DFT results

Task: estimate the LAK on r2SCAN geometries result for an O atom (bonded to 2 In, 1 Ga and 1 Zn at 1.93 to 2.26 Å) in amorphous InGaZnO4 with a low mass density of 4.75 g cm⁻³ (quenched structure 7, no defects) (remark: such values missed their lab check; a learned potential made the glass).
Answer: ¹⁷O NMR quadrupolar coupling parameter C_Q 2.08 MHz